Simulation summary

r2SCAN + T-matrix and Boltzmann transport predicts that a Na_Al center in AlSb (BTE-RTA, T = 300 K, q = -2, n_def = 1e20 cm⁻³, carrier-phonon scattering not included) (remark: this method missed its lab check on dopants that give free carriers; the defect's scattering is probably a little low) has a phonon frequency (below which 50% of the heat is carried) of 1.4 THz and a phonon mean free path (below which 50% of the heat is carried) of 130 nm. optB88-vdW on rev-vdW-DF2 geometries predicts that an ordered monolayer of the sulfonic acid C4H10O3S (R-SO3H → RSO3* + ½ H2, R = butyl) on pristine Al(111) (packing density 4.15 molecules/nm², 2 per supercell) (remark: not checked against measurements; noisy by about 0.05 eV) has a work function of the uncoated surface of 4.21 eV. r2SCAN+rVV10 predicts that the band of the antisymmetric deformation of CH3 bonded to O (4 modes per cell) at the reacting site after the step O-H* + O-Hf(OMe)3* → (O)2Hf(OMe)2* + MeOH (earlier: Hf(OMe)4 monomer binds at O-H and loses OMe as MeOH) on amorphous SiO2 with 4.1 OH per nm² (1.5 nm² cell) (remark: not checked against measurements; one small patch, and a learned potential made the glass; the product may have lower forms) has an infrared intensity (per cell, field normal to the surface) of 9.9 km/mol. DD-PBE0 on HSE06 geometries predicts that P on N's site next to interstitial Be in wurtzite GaN (P63mc) (charge +1, spin 1/2, about Cs symmetry, nucleus: Ga with 3 N at 1.92 Å and 1 P at 2.24 Å, 4.3 Å from the atom with the most spin) (remark: this charge is never the stable one) has a quadrupole coupling eQVzz/h of ⁶⁹Ga of 24.5 MHz and a net spin on the atom (in its Voronoi cell) of 0.025 electrons. HSE06 hybrid DFT gives a Ce_Sn center in O4SnZn2 (P4122) (remark: this charge state isn't settled) a distance from the Ce atom to its nearest neighbour, O (charge +2) of 2.16 Å, a displacement of the Ce atom from the lattice site (charge +2) of 0.26 Å, a distance from the Ce atom to its nearest neighbour, O (charge 0) of 2.13 Å and a displacement of the Ce atom from the lattice site (charge 0) of 0.13 Å. RPBE predicts that Ru (Fm-3m) (pure shear stress on the (111) plane in the [-1-12] direction) (remark: past the first instability in r2SCAN) has a true shear stress (at 28% shear strain) of 27.7 GPa. r2SCAN on r2SCAN+rVV10 geometries predicts that a surface O atom (bonded to 2 Hf, and to Hf of the adsorbate; 0.5 Å below the adsorbate-free surface's top heavy atom; one of 3 alike) beside the adsorbed product of the step O-H* + O-HfCl3* → (O)2HfCl2* + HCl (earlier: HfCl4 binds at O-H and loses Cl as HCl) on hydroxylated monoclinic HfO2(001) surface (7.6 bridging OH/nm²) (at a coverage of 0.95/nm²) (remark: the product may have lower forms) has a Bader charge of O (ground state) of -1.30 e, a Bader charge of O (with the core hole, counting its charge) of -0.79 e and a range of the initial-state O 1s shifts over the like atoms (highest less lowest) of 0.51 eV. transition-state theory with Eckart tunneling on PW6B95-D3(BJ)//ωB97X-D3(BJ) gives the exchange reaction YCl3(g) + SiH2I2(g) → YCl2I(g) + SiH2ClI(g) (remark: not checked against measurements) a log10 of the rate constant in cm³ molecule⁻¹ s⁻¹ (100 °C, high-pressure limit) of -15.6, a log10 of the rate constant in cm³ molecule⁻¹ s⁻¹ (200 °C, high-pressure limit) of -15.5, a log10 of the rate constant in cm³ molecule⁻¹ s⁻¹ (300 °C, high-pressure limit) of -15.4 and a log10 of the rate constant in cm³ molecule⁻¹ s⁻¹ (400 °C, high-pressure limit) of -15.3. PBEsol on rescaled r2SCAN geometries gives a free-standing 0.81 nm diameter [100] nanowire of OsSi (Pm-3m) (12 atoms per repeat, as Os6Si6, 300 K, current along the wire) (remark: not checked against measurements; functionals differ widely on its moments; its moments gain little, and may vanish with more k-points) a ballistic conductance (Fermi level shifted by -0.2 eV) of 5.75 G₀, a ballistic conductance (Fermi level shifted by -0.1 eV) of 5.50 G₀, a ballistic conductance (Fermi level shifted by +0.1 eV) of 5.97 G₀ and a ballistic conductance (Fermi level shifted by +0.2 eV) of 6.13 G₀. r2SCAN+rVV10 gives the band of the wag of NH2 bonded to Hf and Si (one mode per cell) at the reacting site after the step N-H* + Hf(NEtMe)4 → N-Hf(NEtMe)3* + HNEtMe on β-Si3N4(0001) with 6.0 NH2 and 6.0 NH per nm² (1.5 nm² cell) (remark: not checked against measurements; the product may have lower forms) an infrared intensity (per cell, field normal to the surface) of 27 km/mol. rev-vdW-DF2 predicts that a bilayer of HfSSe (Se-Hf-S from the bottom) on ZrS2 midway between AbC AcB and AbC BaC stacking (sites lettered from the bottom, anions in capitals, strained to a common lattice) (remark: not checked against measurements) has an electrostatic potential step (vacuum above minus below) of 53.0 mV. r2SCAN meta-GGA predicts that an In atom (bonded to 6 O; to 5 O without the defect; 2.59 Å from the defect) at interstitial H (charge -1; as a hydroxyl; nearest metals In at 2.5 Å, In at 2.6 Å, Ga at 2.6 Å, In at 2.6 Å and In at 2.8 Å) in amorphous In-Ga-Zn-O (In:Ga:Zn = 3:2:1) (remark: such values missed their lab check, which had only other elements; a learned potential made the glass; it may ionize in a larger cell; metals trap two of the electrons, and in HSE06 such forms are almost never as stable as charge +1) has a quadrupole coupling C_Q of ¹¹⁵In of 216 MHz and a field-gradient asymmetry η of 0.68. r2SCAN meta-GGA gives the 9 O atoms (those within 4 Å of the defect) at an O vacancy (charge +2; the missing O was bonded to 4 Zn; nearest metals Zn at 2.1 Å, Zn at 2.4 Å, Zn at 2.6 Å, Zn at 3.0 Å and Ga at 3.2 Å) in a-Ga-Zn-O (cation ratio Ga:Zn = 1:5) (remark: not checked against measurements; a learned potential made the glass; includes a lasting rearrangement of the glass; without the cell's charged background, about 0.2 eV higher per unit of positive charge) a mean initial-state O 1s binding-energy shift (relative to the same atoms without the defect) of 0.27 eV. r2SCAN meta-GGA gives a nearest-neighbor N_O–Ga_Al pair in alpha-Al2O3 (R-3c) (energetically preferred configuration in each charge state) (remark: the supercell may bias an open shell's anisotropy; not checked against measurements) a lowest principal value of the elastic dipole (positive if it expands the crystal) (charge 0) of 4.4 eV, a middle principal value of the elastic dipole (positive if it expands the crystal) (charge 0) of 9.8 eV and a highest principal value of the elastic dipole (positive if it expands the crystal) (charge 0) of 10.5 eV. rev-vdW-DF2//r2SCAN+rVV10 predicts that the etch step (*Ge)GeCl3 + HCl(g) → *GeH + GeCl4(g) (HCl breaking the last Ge-Ge back bond) on Ge(111), with one H on each top Ge atom (1.25 nm² cell) (remark: r2SCAN+rVV10 missed its lab check on barriers) has an activation barrier (from the adsorbed state) of 2.10 eV, a transition-state energy (relative to the separated reactants) of 1.85 eV, a reverse barrier (from the adsorbed products) of 1.56 eV and an overall barrier (largest rise from any state to a later one, desorption included) of 2.10 eV. rev-vdW-DF2 gives the band of the symmetric Mo-O stretch of O bonded to Mo and Zn (one mode per cell) at the reacting site after the step O-H* + MoO2Cl2 → O-MoO2Cl* + HCl on hydroxyl-covered wurtzite-type ZnO(0001) with 5.6 bridged OH groups per nm² (1.1 nm² per periodic cell) (remark: not checked against measurements; the slab has an unscreened polarization field; the product may have lower forms) an infrared intensity (per cell, field normal to the surface) of 44 km/mol. r2SCAN+rVV10 gives a Si atom (in C5H16NSi2; bonded to N and 3 C) of reacted SiMe3(NHSiMe3) (split into C5H16NSi2 (on Co) and CH3 (on Co)) on bare Co(0001) (coverage 0.68 per nm²) (remark: other products may be lower) a bond length Si-N of 1.78 Å, a shortest bond length Si-C of 1.86 Å, a longest bond length Si-C of 1.87 Å and a height above the adsorbate-free surface's top heavy atom of 3.6 Å. RPBE ΔSCF on r2SCAN+rVV10 geometries gives a Ti atom (bonded to 4 Br, and to O and Ir of the surface) of intact adsorbed TiBr4 on Ir(111), with a quarter layer of O in fcc hollows (2×2) (coverage 0.98 per nm²) (remark: its lab check passed, but had no case like this; its calibration, in a metal, may not carry over; at best metastable, as a reacted form is lower; a bond of the surface opens; less sure for a transition metal in a compound) a core-level Ti 2p3/2 binding energy (from the Fermi level, calibrated to one measured line) of 455.27 eV. r2SCAN on HSE06 geometries predicts that a nearest-neighbor Sc_Si–F_C pair in 4H-CSi (4H polytype, charge -1, spin 1/2, on the hexagonal site of Si and the quasi-cubic site of C, about Cs symmetry, nucleus: Sc with 1 F at 2.02 Å and 3 C at 2.13 to 2.17 Å, part of the defect and with the most spin) (remark: transition-metal guests' couplings missed their lab check) has an isotropic ⁴⁵Sc hyperfine coupling a of 44.9 MHz and an axial ⁴⁵Sc hyperfine coupling b (A∥ = a + 2b) of 23.5 MHz. RPBE//rev-vdW-DF2 predicts that the reaction SiH3Cl* → SiH3* + Cl* on Si-terminated tetragonal MoSi2(112) precovered with 3.6 (Cp) per nm² (1.65 nm² cell) (remark: the layer rearranges into a higher form than its reference, and a lower one may exist; the barrier may be too high, as the path starts above the reactants' lowest state; the search may have missed a lower arrangement of the layer) has a reverse activation barrier from the separately adsorbed products of 1.51 eV. optB88-vdW//rev-vdW-DF2 predicts that Rh(CH2CHCH2)(CO)2 adsorbed on Rh(211) precovered with 7.5 CO per nm² (1.07 nm² cell) (remark: the same calculation in rev-vdW-DF2 missed its lab check on clean surfaces; the layer rearranges into a higher form than its reference, and a lower one may exist) has an adsorption energy (negative if bound) of -2.40 eV. optB86b-vdW on r2SCAN geometries gives potassium diffusion by exchange with a vacancy in Al3Ru2 (I4/mmm) (substituting for Ru, as a complex with a vacant Ru site) (remark: not checked against measurements; may not be converged with the cell's size) a solute-vacancy binding energy (positive if they attract) of 1.94 eV. HSE06 hybrid DFT gives a nearest-neighbor O_i–Al_Ga pair in GaInO4Zn (P2/m) (cation-ordered structure, total magnetic moment 1 μB for q = +1 and 0 μB for q = 0) (remark: such values missed their lab check) an effective phonon energy (charge +1, along the +1/0 configuration coordinate) of 31 meV, a relaxation energy (charge 0, from the geometry of charge +1) of 1.51 eV, a Huang Rhys factor (charge 0, from the geometry of charge +1) of 40, an effective phonon energy (charge 0, along the +1/0 configuration coordinate) of 34 meV and an emission width at 0 K (electron capture at charge +1) of 0.59 eV. HSE06 hybrid DFT gives interstitial O near the interface of amorphous HfO2 on amorphous Al2O3 (5.1 Å into the amorphous Al2O3 from interface 2, bonded to 2 O at charge +2, bonded to 3 Al at charge -2) (remark: one site in one model; a metastable level; the defect moves or rebonds away from this site; this method missed its lab check) a transition level above valence band of amorphous HfO2 (0/-1) of 2.07 eV, a transition level below conduction band of amorphous HfO2 (0/-1) of 3.49 eV, a transition level above valence band of amorphous Al2O3 (0/-1) of 1.93 eV and a transition level below conduction band of amorphous Al2O3 (0/-1) of 3.51 eV. HSE06 on r2SCAN geometries predicts that an H atom (neighbours Ga at 1.52 Å (which has 4 O); nearest O at 2.35 and 2.52 Å) at an O vacancy with one H 2.5 Å away (charge 0; as H on metal; the missing O was bonded to 3 Ga; the metals nearest to the vacant site are Ga at 1.8 Å, Ga at 1.8 Å, Ga at 2.5 Å, Ga at 3.1 Å and Ga at 3.4 Å) in glassy Ga2O3 (remark: not checked against measurements; a learned potential made the glass; this form is never the stable one in HSE06) has an isotropic ¹H hyperfine coupling of 24.9 MHz, a principal ¹H hyperfine value (smallest in size) of 22.5 MHz, a principal ¹H hyperfine value (middle in size) of 23.5 MHz and a principal ¹H hyperfine value (largest in size) of 28.7 MHz. r2SCAN+rVV10//rev-vdW-DF2 predicts that *MoF6 → *MoF5 + *F on Mo(321) predosed with boron to 16.2 atoms nm⁻² (slab cell with a surface area of 1.11 nm²) (remark: the same calculation in rev-vdW-DF2 missed its lab check on clean surfaces' barriers; the surface itself rearranges; the search may have missed a lower arrangement of the layer; DFT didn't follow the whole path) has an activation barrier from the adsorbed reactant of 1.07 eV and an energy of the transition state relative to the gas-phase reactant of -1.50 eV. DD-RSH-CAM predicts that a Hf_Zr center in baddeleyite (O2Zr) has a distance from the Hf atom to its nearest neighbour, O (charge 0) of 2.05 Å and a displacement of the Hf atom from the lattice site (charge 0) of 0.00 Å. r2SCAN meta-GGA predicts that a nearest-neighbor Mo_In–Mg_In pair in cubic In2O3 (energetically preferred configuration in each charge state) (remark: the supercell may bias an open shell's anisotropy; not checked against measurements) has a slope of the formation energy with tensile biaxial strain in the (001) plane (charge +1, Fermi level at the valence band top, minimum over orientations) of 56 meV/%, a slope of the formation energy with tensile biaxial strain in the (001) plane (charge +1, Fermi level at the valence band top, maximum over orientations) of 102 meV/%, a slope of the formation energy with tensile strain under uniaxial stress along [110] (charge +1, Fermi level at the valence band top, minimum over orientations) of 6 meV/% and a slope of the formation energy with tensile strain under uniaxial stress along [110] (charge +1, Fermi level at the valence band top, maximum over orientations) of 36 meV/%. r2SCAN meta-GGA predicts that a Ga atom (bonded to 4 O at 1.80 to 1.90 Å) in amorphous In-Ga-Zn oxide (In:Ga:Zn = 2:3:1) (defect-free, quenched sample 8) (remark: such values missed their lab check; a learned potential made the glass; the sign means little, as η is near 1) has a quadrupole coupling C_Q of ⁷¹Ga of 14.0 MHz and a field-gradient asymmetry η of 0.91. PBE0-D3(BJ)/SMD//B3LYP-D4 gives scission of the Ge–O linkage in Ge(GeH3)2(OH)–OGeH3 (cluster representing the native oxide on Ge) by H3PO4 in water (microsolvated by 3 extra waters, 1 mol/L etchant, associative route) (remark: this method missed its lab check) a Gibbs energy of the product complex relative to the separated reactants (25 °C) of -9.5 kJ/mol. r2SCAN ΔSCF on r2SCAN+rVV10 geometries gives a surface O atom (bonded to 3 Ti, and to Si of the adsorbate; 0.2 Å above the adsorbate-free surface's top heavy atom) beside the adsorbed product of the step O-H* + Si2Cl6 → O-Si(SiCl3)Cl2* + HCl (SiCl3 = trichlorosilyl) on TiN(111), with a full layer of O in the places of the next N, and H on one O in three (coverage 1.08 per nm²) (remark: its lab check passed, but had no case like this; an idealized termination; the product may have lower forms) a core-level O 1s binding energy (from the Fermi level, calibrated to one measured line) of 532.24 eV. r2SCAN meta-GGA gives an O atom (bonded to 4 Zn; 3.96 Å from the defect) at an O vacancy (charge 0; the missing O was bonded to 2 In and 2 Zn; nearest metals Zn at 1.6 Å, In at 1.9 Å, In at 2.4 Å, Zn at 2.6 Å and Ga at 3.3 Å) in amorphous In-Ga-Zn-O (In:Ga:Zn = 1:1:2) (remark: such values missed their lab check; a learned potential made the glass) a quadrupole coupling C_Q of ¹⁷O of -1.77 MHz and a field-gradient asymmetry η of 0.76.